Calculated properties

We ran DFT (r2SCAN) on the (001) surface of Pd5SnTe2 (I4/mmm) and found that its surface energy is 0.2 J/m². When a Rh2CaSi2(103) slab (#139) is calculated with DFT (r2SCAN), the surface energy is 1.4 J/m². When a ZnB2O4(112) slab (#82) is calculated with DFT (r2SCAN), the surface energy is 1.2 J/m². We ran DFT (r2SCAN) on a Ni18Ge7Si2(10-11) slab (#160) (treated as non-magnetic) and found that its surface energy is 1.6 J/m². We ran DFT (r2SCAN) on a Co3Si(30-31) slab (#194) and found that its surface energy is 2.0 J/m². We ran DFT (r2SCAN) on an Al2AuLi(110) slab (#225) and found that its surface energy is 0.5 J/m². When a HfCaO3(110) slab (#204) is calculated with DFT (r2SCAN), the surface energy is 1.4 J/m². When the (001) surface of SrSc2Sn2Se (Pmmn) is calculated with r²SCAN+rVV10, the surface energy is 0.5 J/m².